gaseous SiH3SiH, name: silylsilylene / PBE0-D3(BJ)//ωB97X-D3(BJ) / vertical IP: 8.69 eV / adiabatic ionisation potential (AIP): 8.14 eV
gaseous SeI4, name: selenium tetraiodide / PBE0-D3(BJ)//ωB97X-D3(BJ) (remark: not checked against measurements) / vertical IP: 8.29 eV / adiabatic ionisation potential (AIP) for forming the rearranged cation: 7.56 eV / adiabatic EA (anion rearranges during geometry optimization): 3.81 eV
gaseous LaF, name: lanthanum monofluoride / B2GP-PLYP-D3(BJ)//ωB97X-D3(BJ) (remark: not a one-electron transition, so may not be a spectrum's first strong band) / vertical IP: 5.65 eV
gaseous IrCp(CO)(N2), name: carbonyl(cyclopentadienyl)(dinitrogen)iridium / r²SCAN-D4//ωB97X-D3(BJ) (remark: not checked against measurements) / vertical IP: 7.25 eV / adiabatic ionisation potential (AIP): 7.18 eV / adiabatic electron affinity (anion is a weakly bound complex of fragments): 0.15 eV / anion VDE (anion is a weakly bound complex of fragments): 1.78 eV
gaseous acac, name: the neutral radical of the acetylacetonato ligand / r²SCAN-D4//ωB97X-D3(BJ) (remark: not checked against measurements) / vertical IP: 9.04 eV / adiabatic ionisation potential (AIP) for forming the rearranged cation: 8.42 eV / vertical electron affinity: 2.44 eV / vertical detachment energy of the anion: 2.92 eV
gaseous nBuSH, name: 1-butanethiol / PBE0-D3(BJ)//ωB97X-D3(BJ) / vertical IP: 8.97 eV / adiabatic ionisation potential (AIP): 8.73 eV
gaseous Ir(NH2), name: amidoiridium / r²SCAN-D4//ωB97X-D3(BJ) (remark: not checked against measurements; not a one-electron transition, so may not be a spectrum's first strong band) / vertical IP: 8.05 eV
gaseous InCl(OH)2, name: chlorodihydroxoindium / PBE0-D3(BJ)//ωB97X-D3(BJ) (remark: not checked against measurements) / vertical IP: 11.05 eV / adiabatic ionisation potential (AIP): 10.34 eV / vertical electron affinity: 0.72 eV / EA_adiab: 1.72 eV / vertical detachment energy of the anion: 2.87 eV